Crystal  Space group  Theory  Result  experiment
Sr2AgGa5  Cmcm  r²SCAN  principal component of the electric field gradient at the silver site 14.3 ×10²¹ V/m²; (V_xx − V_yy)/V_zz at the Ag site 0.23  -
Cu₃Ni  P2/m, no. 10  r²SCAN  bare conduction-electron plasma energy E_p 6.39 eV; lowest principal unscreened plasma frequency 6.17 eV; LSPR quality factor −ε′/ε″ (λ = 633 nm) 0.72; solar-weighted absorptance of an optically thick sample 29 %; luminous transmittance T_lum for a 10 nm thin film 27 %; width of the photon-energy range with hyperbolic dispersion 0.00 eV  -
TaGaF₆  Fm3̄m, no. 225  r²SCAN  elastic constant C11 32.4 GPa; elastic constant C12 8.4 GPa; elastic constant C44 0.3 GPa  -
Lu2O2S  P-3m1  r2SCAN shifted to the HSE06 gap  optical absorption edge at 1 μm⁻¹ (direct transitions only) 4.78 eV; theoretical absorption onset relative to the band gap 0.60 eV; optical absorption edge at 10 μm⁻¹ (direct transitions only) 5.70 eV; linear absorption coefficient (direct transitions, 589 nm) 0.00 per μm; ideal PCE at 0.5 μm absorber thickness (direct transitions only) 0.0 %  -
Al₉Au₂Sr₃  Immm, no. 71  r²SCAN  PDOS(E_F) of strontium 4d orbitals per eV per atom of Sr 0.52; PDOS(E_F) of gold 5d orbitals per eV per atom of Au 0.073; PDOS(E_F) of aluminum 3p orbitals per eV per atom of Al 0.27  -
Sc5Ir6In  Immm  r²SCAN  shear modulus 86.3 GPa; Young's modulus 224 GPa; Poisson coefficient 0.30; mass density 12.5 g cm⁻³; K 184 GPa; universal elastic anisotropy index 0.12  -
PtRhRu  Pmmn, no. 59  r²SCAN  reflectance at a wavelength of 450 nm 76 %; reflectance at a wavelength of 550 nm 79 %; reflectance at a wavelength of 633 nm 80 %; reflectance at a wavelength of 650 nm 80 %  -
NiZr₂As₂  P6₃/mmc, no. 194  r²SCAN  Zr 4d electron count per atom (filled states) 3.2; mean energy of the filled zirconium 4d states measured from the Fermi level -3.12 eV; Ni 3d electron count per atom (filled states) 8.9; mean energy of the filled nickel 3d states measured from the Fermi level -2.48 eV; As 4s electron count per atom (filled states) 1.5; mean energy of the filled arsenic 4s states measured from the Fermi level -12.37 eV  -
disodium tetrafluoroberyllate  P2₁/c, no. 14  r²SCAN  convex hull distance ΔE_hull 0.0 meV/atom; cohesive energy 4.60 eV atom⁻¹; mass density 2.57 g cm⁻³  density 2.477 g/cm³ (γ', monoclinic, 293 K, pycnometry)
AlPd₈V₂  C2/m, no. 12  r²SCAN  V 3d electron count per atom (filled states) 3.7; mean energy of the filled vanadium 3d states measured from the Fermi level -1.87 eV; Pd 4d electron count per atom (filled states) 9.3; mean energy of the filled palladium 4d states measured from the Fermi level -3.15 eV; Al 3p electron count per atom (filled states) 2.1; mean energy of the filled aluminum 3p states measured from the Fermi level -3.80 eV  -
FeAsTe  P2₁, no. 4  r²SCAN  average Fe Bader charge 0.26 e; average As Bader charge -0.21 e; average Te Bader charge -0.05 e  -
CuNi₃Y₂P₄  P4̄m2, no. 115  r²SCAN  plasma frequency ω_p 3.56 eV; root-mean-square Fermi velocity 4.88 ×10⁵ m/s; interconnect figure of merit ρλ 20.2 ×10⁻¹⁶ Ω m²; minimum plasma energy ħω_p 2.96 eV; largest principal value of ω_p 3.83 eV; ρ × λ (best axis) 17.5 ×10⁻¹⁶ Ω m²  -
Co₃Y₂Si  P6₃/mmc, no. 194  r²SCAN  perceptual lightness L* 80; a* value 1; colour coordinate b* 3; metric chroma C*_ab 4  -
GaIrRh₆  P4/mmm, no. 123  r²SCAN  absorptive part of the interband relative permittivity at 0.5 eV 138; absorptive part of the interband relative permittivity at 0.75 eV 99; absorptive part of the interband relative permittivity at 1 eV 94; absorptive part of the interband relative permittivity at 1.25 eV 93; absorptive part of the interband relative permittivity at 1.5 eV 66; absorptive part of the interband relative permittivity at 2 eV 36  -
Zn₂CuSc₃  Cmmm, no. 65  r²SCAN  formation enthalpy -0.36 eV atom⁻¹  -
BaNb3O7N  Cm  r²SCAN  formation enthalpy -2.75 eV atom⁻¹  -